Relaxed structures from a DFT study of interstitial O near the interface of Al2O3 on Ga-terminated GaAs(001)

They can include metastable forms and reference structures, such as a clean host or a free molecule. Learned potentials proposed many of the starting structures, and made any amorphous part.

A periodic cell (Al56As48Ga56H2O95), relaxed in r2SCAN:
257
Lattice="11.3358 0 0 0 11.3358 0 -0.0466 0.1965 31.2178" pbc="T T T"
Ga 7.769 2.763 0.024
O 2.058 4.304 0.051
Ga 8.577 8.611 0.161
O 9.524 3.202 0.258
Ga 2.499 8.918 0.335
Ga 0.033 11.281 0.254
Ga 5.201 0.428 0.56
Ga 2.885 2.961 0.905
As 6.892 7.062 1.194
As 10.013 4.45 1.434
As 1.303 7.146 1.441
As 9.867 10.015 1.682
As 1.298 1.401 1.79
As 4.054 10.054 1.79
As 6.945 1.429 1.851
As 4.465 4.403 1.896
Ga 8.32 5.744 2.794
Ga 5.647 8.485 2.877
Ga 11.278 2.981 3.043
Ga 2.783 5.822 2.976
Ga 11.278 8.523 3.015
Ga 8.461 11.351 3.145
Ga 2.692 0.083 3.273
Ga 5.655 2.895 3.33
As 1.398 4.364 4.442
As 9.808 7.074 4.352
As 4.192 7.211 4.428
As 6.994 9.904 4.444
As 9.842 1.552 4.47
As 7.117 4.391 4.52
As 1.289 9.926 4.546
As 4.169 1.473 4.625
Ga 11.258 5.742 5.85
Ga 11.235 0.086 5.899
Ga 8.474 2.943 5.941
Ga 5.599 5.765 5.866
Ga 8.44 8.506 5.85
Ga 2.783 8.572 5.921
Ga 5.619 11.35 5.935
Ga 2.75 2.937 5.958
As 1.327 1.483 7.337
As 7.033 1.493 7.312
As 9.889 4.336 7.343
As 4.201 4.357 7.321
As 7.013 7.147 7.324
As 1.34 7.152 7.304
As 9.831 9.97 7.285
As 4.187 9.972 7.357
Ga 8.446 0.063 8.721
Ga 5.603 2.91 8.739
Ga 8.434 5.728 8.748
Ga 2.773 5.759 8.735
Ga 11.272 8.589 8.734
Ga 2.764 0.067 8.76
Ga 11.261 2.898 8.768
Ga 5.611 8.565 8.766
As 1.365 4.325 10.128
As 9.842 7.171 10.148
As 7.04 10.002 10.148
As 4.193 1.486 10.158
As 9.846 1.461 10.179
As 7.02 4.312 10.185
As 4.173 7.174 10.184
As 1.353 9.986 10.198
Ga 2.752 2.904 11.548
Ga 11.294 5.755 11.526
Ga 11.281 0.08 11.63
Ga 8.405 2.848 11.608
Ga 5.606 5.768 11.593
Ga 8.435 8.589 11.586
Ga 5.633 11.405 11.572
Ga 2.772 8.578 11.659
As 4.148 4.328 12.936
As 9.896 4.301 12.902
As 1.376 1.522 13.029
As 1.325 7.113 13.032
As 6.984 7.237 13.021
As 4.252 10.023 13.025
As 9.871 9.961 13.033
As 6.989 1.442 13.081
Ga 8.485 5.745 14.226
Ga 2.882 0.152 14.422
Ga 5.488 2.931 14.391
Ga 11.278 2.972 14.425
Ga 2.78 5.69 14.432
Ga 11.306 8.577 14.485
Ga 8.428 11.3 14.484
Ga 5.545 8.595 14.582
As 6.993 4.427 15.564
As 9.87 1.478 15.785
As 9.831 7.031 15.809
As 1.581 9.959 15.768
As 1.362 4.304 15.945
As 4.003 7.178 15.887
As 4.118 1.632 15.983
As 7.078 9.944 16.08
Ga 8.217 2.873 16.881
Ga 0.225 0.185 16.965
Ga 5.622 5.804 17.036
Ga 5.804 0.386 17.236
Ga 0.163 5.969 17.309
Ga 8.208 8.01 17.336
Ga 2.38 2.716 17.606
Ga 2.651 8.575 17.688
O 6.99 1.767 17.886
O 6.669 7.144 17.944
O 0.906 7.67 17.897
H 5.029 4.735 18.023
O 1.288 1.23 18.182
O 8.704 3.673 18.444
O 11.169 10.403 18.42
O 4.318 8.393 18.646
O 4.78 11.229 18.707
Al 11.107 8.696 18.803
O 11.258 5.065 18.905
O 9.43 8.001 18.854
O 2.824 3.87 19.017
O 2.319 9.969 19.216
Al 7.54 2.425 19.504
Al 5.82 7.617 19.535
Al 1.119 11.283 19.553
Al 10.02 3.87 19.671
Al 4.019 9.739 19.805
Al 5.201 0.777 20.135
O 6.382 3.772 20.081
Al 4.397 4.025 20.091
Al 1.379 4.745 20.114
O 4.939 6.053 20.205
O 6.917 0.751 20.327
O 9.126 2.309 20.324
O 1.91 6.583 20.28
O 0.335 3.16 20.352
O 7.335 6.923 20.403
O 6.065 9.306 20.443
Al 8.877 7.69 20.575
O 0.002 8.6 20.579
O 4.351 2.22 20.721
O 9.034 4.93 20.83
Al 7.209 5.21 20.811
O 10.888 11.28 20.77
O 1.86 0.866 20.998
Al 3.493 6.667 21.055
O 8.742 9.376 21.104
O 3.831 8.429 21.18
Al 7.33 10.499 21.218
O 4.272 11.004 21.211
O 3.132 4.653 21.297
Al 9.731 1.123 21.368
Al 0.6 7.076 21.4
O 0.31 5.298 21.617
Al 10.412 9.793 21.581
Al 0.901 2.19 21.662
Al 3.376 1.182 21.863
O 9.892 7.143 22.028
O 8.556 0.255 22.256
Al 5.011 9.271 22.266
Al 9.997 5.257 22.359
O 6.756 5.213 22.535
O 10.784 1.813 22.637
O 2.204 2.703 22.799
O 3.565 6.537 22.94
O 6.46 10.327 22.85
O 1.059 7.684 23.018
Al 3.043 4.468 23.051
O 6.021 7.878 23.081
O 6.669 2.123 23.255
O 9.059 3.833 23.25
O 10.748 9.674 23.323
Al 5.407 6.185 23.405
O 3.992 0.842 23.506
Al 7.275 3.804 23.512
O 3.703 9.403 23.625
O 4.666 4.385 23.717
Al 7.614 0.389 23.771
Al 10.616 7.621 23.797
Al 2.656 7.904 23.793
Al 9.832 2.441 24.005
O 10.643 5.825 23.984
Al 7.101 8.903 24.129
O 1.506 0.662 24.256
Al 5.344 1.643 24.286
O 1.985 4.434 24.495
Al 0.396 10.655 24.455
Al 3.083 10.88 24.506
Al 1.536 2.547 24.587
O 8.776 7.87 24.63
O 8.208 10.252 24.607
O 8.689 1.474 24.887
O 11.159 3.064 24.952
O 1.743 9.68 25.085
O 6.352 0.49 25.228
O 6.988 4.236 25.163
O 5.295 6.298 25.171
Al 10.885 4.798 25.354
Al 5.123 4.467 25.532
O 2.333 7.178 25.481
Al 9.466 9.43 25.47
O 4.718 2.654 25.551
O 10.978 8.111 25.579
O 6.079 8.956 25.664
O 10.619 10.787 25.788
Al 2.186 5.446 25.941
O 3.933 11.367 26.031
Al 1.282 8.414 26.244
O 2.04 2.284 26.339
O 9.431 5.195 26.257
Al 7.702 1.019 26.432
Al 5.902 7.351 26.428
Al 9.076 7.156 26.459
Al 5.524 10.442 26.543
Al 3.708 1.713 26.59
O 3.594 4.789 26.669
O 0.624 5.2 26.711
Al 7.67 4.791 26.78
O 7.435 6.608 26.807
O 8.914 8.945 27.071
O 7.323 2.555 27.304
O 5.874 4.601 27.28
Al 10.525 11.188 27.498
O 9.147 0.885 27.622
O 6.783 11.23 27.583
Al 0.883 2.37 27.758
O 4.839 7.069 27.813
O 1.948 8.834 27.857
O 4.656 9.562 27.855
O 0.703 0.615 27.999
O 10.651 3.141 27.987
O 9.957 6.922 28.008
Al 10.298 5.12 28.089
O 4.508 2.036 28.154
Al 4.391 5.384 28.17
Al 5.916 3.147 28.278
Al 8.908 2.586 28.374
O 8.559 4.385 28.44
Al 3.454 7.965 28.485
O 10.935 9.809 28.514
Al 9.633 8.575 28.742
O 2.861 6.09 28.926
Al 1.338 10.393 28.871
O 2.027 3.026 28.981
O 2.963 11.411 29.147
Al 7.372 11.267 29.272
Al 3.286 1.811 29.443
Al 4.366 10.316 29.365
O 5.098 4.298 29.521
O 0.078 5.359 29.545
Al 1.776 4.819 29.625
O 7.86 1.731 29.725
O 8.309 9.778 29.715
O 3.595 8.835 30.056
O 5.744 11.135 30.135
H 10.669 0.922 30.302
O 9.834 7.794 30.454
O 1.186 10.201 30.67
O 3.959 1.933 31.037
Ga 10.9 6.354 31.069
Ga 5.971 4.731 31.191

A periodic cell (Al112As96Ga112H4O191, charge +2), relaxed in HSE06:
515
Lattice="11.3358 11.3358 0 -11.3358 11.3358 0 -0.0466 0.1965 31.2178" pbc="T T T"
Ga -2.7 8.705 0.144
Ga 8.663 8.701 0.113
Ga -5.46 17.084 0.12
Ga 2.59 8.894 0.188
Ga -3.244 14.137 0.204
Ga 8.15 14.086 0.246
O 1.716 15.428 0.23
Ga 2.559 20.106 0.201
Ga 0.123 11.282 0.284
Ga 5.79 16.84 0.298
Ga 0.064 22.497 0.259
O 2.506 4.171 0.36
Ga -5.991 11.632 0.484
Ga 5.271 11.838 0.468
Ga 2.85 14.249 0.957
Ga -8.384 13.77 1.116
As 3.771 5.077 1.314
As -1.561 15.633 1.337
As -1.548 4.315 1.379
As -4.29 7.27 1.478
As 1.146 7.317 1.462
As 7.069 7.318 1.513
As 1.232 18.467 1.455
As -7.265 9.991 1.71
As 9.856 10.021 1.742
As -1.49 10.106 1.701
As 4.083 10.102 1.691
As -4.37 12.771 1.821
As 1.315 12.687 1.894
As 6.952 12.822 1.875
As 4.357 15.787 1.934
As 1.17 1.248 1.962
O -7.082 14.821 2.026
Ga -2.904 5.77 2.93
Ga -2.904 17.05 2.889
Ga -0.197 3.01 3.026
Ga -5.741 8.572 3.029
Ga 5.572 8.664 2.997
Ga -0.153 14.31 2.965
Ga 2.672 17.17 3.025
Ga -0.079 19.82 3.043
Ga 2.435 6.08 3.145
Ga -0.147 8.637 3.087
Ga -2.903 11.394 3.196
Ga 8.418 11.385 3.179
Ga -8.597 11.263 3.312
Ga 2.753 11.379 3.294
Ga -5.737 14.123 3.284
Ga 5.675 14.319 3.327
As 4.131 7.263 4.449
As 1.292 15.686 4.428
As -4.374 15.755 4.43
As -1.54 18.428 4.434
As -1.527 1.556 4.513
As 1.296 4.354 4.45
As -1.516 7.142 4.453
As -4.356 9.96 4.521
As 6.975 9.972 4.532
As -1.527 12.92 4.493
As 4.134 18.543 4.468
As -4.22 4.441 4.566
As 1.289 9.96 4.585
As -7.209 12.77 4.643
As 4.18 12.861 4.608
As 1.264 21.206 4.593
Ga -5.769 5.797 5.909
Ga -0.107 5.766 5.929
Ga 5.528 5.792 5.886
Ga -2.925 8.545 5.929
Ga 8.41 8.525 5.904
Ga 11.228 11.422 5.918
Ga -0.116 11.464 5.925
Ga -2.972 14.293 5.906
Ga 2.702 14.294 5.933
Ga -0.106 17.068 5.901
Ga 2.71 2.941 5.958
Ga -2.897 2.957 5.986
Ga 2.735 8.604 5.993
Ga -5.735 11.366 6.009
Ga 5.594 11.428 5.987
Ga 2.757 19.882 5.992
As 4.154 4.364 7.325
As 6.962 7.16 7.334
As -1.512 10.007 7.317
As 9.815 9.986 7.312
As -1.539 15.676 7.328
As 4.161 15.699 7.322
As 1.302 1.495 7.351
As -1.481 4.35 7.383
As -4.357 7.172 7.366
As 1.322 7.163 7.361
As -7.184 9.982 7.395
As 4.162 10.017 7.38
As -4.339 12.858 7.351
As 1.308 12.852 7.352
As 7.014 12.862 7.37
As 1.308 18.471 7.355
Ga -0.098 2.91 8.797
Ga -2.935 5.75 8.788
Ga 2.753 5.767 8.779
Ga -5.754 8.586 8.812
Ga -0.091 8.614 8.777
Ga 5.577 8.593 8.788
Ga -8.598 11.419 8.793
Ga -2.906 11.425 8.755
Ga 2.733 11.434 8.791
Ga 8.433 11.414 8.757
Ga -5.771 14.27 8.771
Ga -0.131 14.253 8.764
Ga 5.564 14.278 8.771
Ga -2.948 17.078 8.768
Ga 2.754 17.092 8.773
Ga -0.09 19.931 8.769
As 1.32 15.666 10.137
As 1.342 4.332 10.155
As -1.519 7.189 10.175
As 4.153 7.193 10.204
As -4.316 10.024 10.171
As 1.334 10.008 10.221
As 7.018 10.016 10.166
As -7.17 12.84 10.183
As -1.511 12.819 10.202
As 4.167 12.844 10.183
As 9.83 12.811 10.205
As -4.352 15.669 10.208
As 6.989 15.669 10.212
As -1.531 18.516 10.164
As 4.147 18.518 10.21
As 1.328 21.334 10.218
Ga -0.072 17.104 11.544
Ga 2.728 2.916 11.583
Ga -0.064 5.77 11.551
Ga 5.584 5.792 11.621
Ga -2.924 8.608 11.614
Ga 8.409 8.602 11.61
Ga -5.722 11.427 11.598
Ga 5.614 11.426 11.593
Ga -2.958 14.203 11.63
Ga 8.381 14.201 11.629
Ga 2.713 14.253 11.569
Ga 5.584 17.124 11.625
Ga 2.75 8.595 11.681
Ga -0.074 11.435 11.653
Ga 11.265 11.429 11.655
Ga 2.749 19.925 11.68
As -1.46 4.312 12.92
As -1.465 15.65 12.921
As 4.118 15.682 12.949
As 4.126 4.351 12.956
As 1.31 7.127 13.047
As -4.371 7.254 13.046
As 6.962 7.254 13.045
As -7.103 10.032 13.035
As -1.477 9.976 13.048
As 4.234 10.036 13.036
As 9.856 9.972 13.046
As 1.304 18.461 13.044
As 1.356 1.529 13.054
As -4.364 12.799 13.102
As 6.972 12.797 13.099
As 1.353 12.868 13.053
Ga -2.864 5.76 14.249
Ga -2.867 17.099 14.25
Ga -0.078 2.984 14.443
Ga -8.47 11.491 14.442
Ga 2.864 11.494 14.442
Ga -5.869 14.288 14.408
Ga -0.081 14.322 14.442
Ga 5.463 14.286 14.404
Ga 2.761 5.708 14.457
Ga -0.045 8.588 14.499
Ga -2.916 11.317 14.494
Ga 8.42 11.317 14.493
Ga 2.758 17.043 14.453
Ga -0.045 19.924 14.498
Ga -5.805 8.617 14.595
Ga 5.531 8.621 14.595
As -4.366 4.443 15.581
As -4.366 15.782 15.584
As -1.504 7.041 15.829
As -9.768 9.954 15.786
As 1.569 9.954 15.784
As -1.479 12.825 15.8
As 9.858 12.825 15.8
As -1.508 18.383 15.827
As 3.989 7.212 15.896
As 3.988 18.544 15.896
As 1.348 4.311 15.958
As -7.235 12.98 15.991
As 4.099 12.983 15.993
As 1.344 15.649 15.957
As -4.259 9.951 16.08
As 7.075 9.956 16.08
Ga -3.131 14.226 16.895
Ga 8.207 14.229 16.897
Ga -5.73 5.83 17.049
Ga 5.607 5.837 17.05
Ga -11.119 11.53 16.98
Ga 0.215 11.526 16.978
Ga -5.528 11.732 17.224
Ga 5.808 11.738 17.227
Ga 0.159 5.976 17.336
Ga -3.135 8.02 17.349
Ga 0.155 17.318 17.329
Ga -3.137 19.365 17.346
Ga 2.376 2.719 17.607
Ga 2.369 14.057 17.61
Ga 2.638 8.584 17.703
Ga 2.638 19.919 17.703
O 0.897 7.68 17.914
O -4.352 13.112 17.896
O 6.987 13.115 17.897
O 0.895 19.021 17.912
O -4.678 7.164 17.956
O 6.659 7.17 17.957
H -6.326 16.112 18.053
H 5.014 16.099 18.052
O -10.047 12.571 18.19
O 1.285 12.569 18.186
O -0.168 10.409 18.436
O -0.167 21.752 18.44
O -2.624 3.678 18.465
O -2.632 15.015 18.462
O -7.029 8.382 18.661
O 4.311 8.388 18.659
O -6.534 11.213 18.696
O 4.799 11.222 18.699
Al -0.237 8.704 18.816
Al -0.238 20.047 18.814
O -0.076 5.074 18.932
O -1.913 8.012 18.862
O -0.085 16.416 18.924
O -1.915 19.361 18.86
O 2.83 3.874 19.003
O 2.822 15.218 19.004
O -9.012 9.984 19.221
O 2.323 9.98 19.215
Al -5.514 7.611 19.549
Al 5.82 7.623 19.549
Al -3.785 13.771 19.501
Al 7.553 13.771 19.505
Al -10.213 11.294 19.558
Al 1.122 11.288 19.553
Al -1.303 3.871 19.689
Al -1.31 15.211 19.683
Al -7.313 9.742 19.796
Al 4.024 9.751 19.793
Al 1.388 4.745 20.13
Al -6.106 12.11 20.106
Al 5.221 12.12 20.111
O -4.95 15.113 20.078
O 6.393 15.114 20.083
Al -6.949 15.367 20.081
Al 4.388 15.379 20.076
Al 1.38 16.089 20.121
O 4.938 6.063 20.241
O 4.933 17.395 20.232
O -2.201 2.311 20.33
O 1.889 6.591 20.288
O -4.399 12.076 20.323
O 6.93 12.088 20.327
O -2.202 13.643 20.323
O 1.89 17.931 20.284
O 0.344 3.166 20.365
O -3.981 6.903 20.399
O 0.34 14.508 20.35
O -3.984 18.254 20.398
O -5.26 9.294 20.457
O 6.074 9.308 20.458
Al -2.442 7.68 20.585
O -0.025 8.585 20.593
Al -2.448 19.036 20.581
O -0.021 19.935 20.59
O -6.97 13.551 20.688
O 4.36 13.563 20.688
Al -4.094 5.195 20.806
O -0.427 11.271 20.784
O 10.911 11.287 20.788
Al -4.109 16.542 20.793
O -2.279 4.915 20.869
O -2.294 16.253 20.859
Al 3.474 6.697 21.035
O -9.469 12.22 21.013
O 1.864 12.221 20.996
Al 3.474 18.025 21.04
O -2.592 9.356 21.124
O 8.744 9.375 21.122
O -7.504 8.442 21.178
O 3.831 8.448 21.171
Al -3.992 10.491 21.207
Al 7.341 10.509 21.212
O -7.039 11.007 21.186
O 4.288 11.016 21.189
O 3.087 4.642 21.27
O 3.093 15.991 21.272
Al 0.583 7.068 21.413
Al -1.588 12.455 21.353
Al 9.753 12.468 21.367
Al 0.583 18.412 21.405
Al -0.928 9.793 21.6
O 0.309 16.636 21.646
Al -0.924 21.142 21.597
Al 0.911 2.208 21.681
O 0.323 5.291 21.664
Al 0.905 13.543 21.66
Al -7.928 12.502 21.812
Al 3.395 12.52 21.817
O -1.441 18.48 22.05
O -1.437 7.128 22.063
Al -6.295 9.263 22.243
Al 5.032 9.276 22.239
O -2.75 11.565 22.233
O 8.581 11.582 22.236
Al -1.328 5.261 22.4
Al -1.34 16.608 22.382
O -4.561 5.2 22.526
O -4.576 16.54 22.513
O -0.55 1.84 22.642
O -0.557 13.177 22.618
O 2.161 2.747 22.841
O 2.174 14.074 22.81
O 3.552 6.549 22.908
O -4.843 10.318 22.852
O 6.485 10.33 22.853
O 3.563 17.882 22.916
Al 2.976 4.474 23.024
O 1.062 7.685 23.019
O -5.279 7.866 23.036
O 6.049 7.877 23.035
Al 2.997 15.813 23.024
O 1.065 19.024 23.012
O -2.292 3.857 23.323
Al -5.926 6.182 23.319
Al 5.398 6.189 23.302
O -0.581 9.678 23.337
O -4.648 13.438 23.252
O 6.696 13.441 23.264
O -2.304 15.193 23.31
O -0.57 21.035 23.333
O -7.341 12.185 23.458
O 3.996 12.192 23.459
Al -4.095 15.124 23.476
Al 7.253 15.126 23.499
O -7.589 9.403 23.61
O 3.734 9.407 23.604
O -6.709 15.703 23.603
O 4.645 15.708 23.613
Al -0.674 7.614 23.829
Al 2.663 7.921 23.776
Al -3.66 11.672 23.754
Al 7.681 11.698 23.763
Al -0.672 18.962 23.817
Al 2.668 19.254 23.775
Al -1.47 2.467 24.016
O -0.677 5.818 24.044
Al -1.485 13.795 23.991
O -0.693 17.166 24.02
Al -4.176 8.855 24.081
Al 7.151 8.887 24.066
O -9.822 12.035 24.323
O 1.5 12.019 24.273
Al -5.988 12.958 24.261
Al 5.351 12.954 24.267
Al 0.387 10.667 24.47
Al -8.238 10.892 24.458
Al 3.091 10.896 24.452
O 2.043 15.77 24.549
Al 0.397 22.013 24.478
Al 1.554 2.571 24.637
O 2.04 4.44 24.571
O -3.083 10.188 24.593
O 8.263 10.204 24.573
Al 1.549 13.9 24.595
O -2.53 7.807 24.684
O -2.54 19.16 24.673
O -2.563 12.731 24.835
O 8.778 12.747 24.854
O -0.164 14.417 24.948
O -0.158 3.083 24.992
O -9.558 9.693 25.008
O 1.771 9.695 25.016
O -5.991 6.271 25.077
O 5.311 6.276 25.059
O -4.52 15.528 25.125
O -4.904 11.839 25.206
O 6.443 11.849 25.22
O 6.838 15.529 25.152
Al -0.423 4.806 25.42
Al -6.325 15.788 25.373
Al 5.026 15.787 25.392
Al -0.442 16.137 25.378
O 2.34 7.189 25.462
Al -1.84 9.366 25.504
O -6.655 13.983 25.506
O 4.698 13.984 25.509
O 2.343 18.516 25.457
Al -1.834 20.727 25.494
O -0.3 8.149 25.589
O -5.192 8.942 25.618
O 6.133 8.973 25.607
O -0.301 19.511 25.565
O -0.719 10.765 25.828
O -0.706 22.122 25.836
O -7.33 11.393 25.941
O 4.006 11.394 25.933
Al 2.274 5.475 25.999
Al 2.27 16.793 25.997
Al 1.353 8.468 26.222
Al 1.351 19.794 26.208
Al -5.434 7.321 26.338
Al 5.877 7.349 26.294
Al -5.668 10.51 26.34
O -1.925 16.454 26.32
O 2.055 2.324 26.434
O -1.894 5.128 26.366
Al 5.672 10.536 26.359
Al -3.535 12.498 26.401
Al 7.813 12.52 26.424
O 2.044 13.635 26.359
Al -2.294 7.072 26.52
Al -2.353 18.438 26.473
O 3.779 4.88 26.644
Al -7.607 13.059 26.601
Al 3.718 13.067 26.585
Al -3.712 15.904 26.647
O 3.781 16.203 26.639
Al -3.703 4.583 26.684
O 0.647 16.563 26.721
O 0.677 5.222 26.775
O -3.937 6.499 26.816
O -3.979 17.832 26.769
O -3.385 14.127 27.028
O -2.418 8.869 27.11
O 7.979 14.149 27.06
O -2.446 20.243 27.086
O 4.612 7.267 27.523
Al -0.788 11.087 27.548
O -6.687 7.224 27.575
Al 10.562 11.107 27.558
O -4.66 11.5 27.604
O 6.694 11.524 27.617
O 2.109 9.027 27.747
O 2.105 20.342 27.734
Al 0.913 2.317 27.84
O -6.479 9.817 27.819
O -2.261 12.009 27.804
O 9.098 12.038 27.812
Al 0.881 13.637 27.751
O -5.244 15.853 27.771
O 6.107 15.873 27.8
O 4.868 9.852 27.851
O -1.297 6.893 28.037
O 0.711 11.895 28.004
O -0.641 14.49 27.973
O -1.371 18.247 27.968
O -0.6 3.182 28.066
O -10.614 11.911 28.062
Al -0.899 16.508 28.064
Al -0.841 5.152 28.151
Al 4.605 5.577 28.18
O -6.954 13.019 28.221
O 4.364 13.03 28.202
Al 4.552 16.867 28.251
Al -7.568 8.527 28.365
Al 3.771 8.562 28.377
Al -2.3 14.003 28.418
Al -2.283 2.68 28.455
O -0.307 9.707 28.51
O -0.309 21.042 28.5
Al -6.442 11.301 28.717
Al 4.878 11.346 28.742
Al -1.657 19.878 28.727
O -2.622 4.522 28.829
Al -1.642 8.543 28.762
O -2.645 15.844 28.773
Al -9.882 10.337 28.89
Al 1.442 10.376 28.882
O 1.872 14.169 29.104
O 3.107 16.673 29.144
O 3.246 5.369 29.203
Al -3.609 11.453 29.185
Al 7.717 11.476 29.208
Al -4.312 16.238 29.223
O 1.906 2.844 29.257
Al -4.326 4.889 29.283
O -8.272 11.263 29.25
O 3.056 11.289 29.268
Al -8.146 13 29.531
Al 3.15 13.053 29.51
O 0.137 16.695 29.548
O 5.901 6.233 29.554
O 0.266 5.296 29.71
O -5.595 6.063 29.715
O -2.889 9.842 29.699
O 8.436 9.86 29.698
Al 1.91 4.593 29.837
Al 1.742 15.909 29.773
O -3.068 13.21 29.857
O 8.317 13.191 29.888
O -7.822 8.461 30.041
O 3.514 8.425 30.061
O -5.289 11.391 30.058
O 6.03 11.475 30.08
H -0.589 0.937 30.381
H -0.582 12.316 30.367
O -1.56 19.058 30.437
O -1.563 7.725 30.471
O 1.188 10.188 30.67
O 1.198 21.475 30.677
O -4.528 15.631 30.874
O 6.905 15.568 30.91
O 3.929 13.312 31.043
O -7.344 13.165 31.075
Ga -0.479 17.585 31.093
Ga -0.507 6.302 31.16
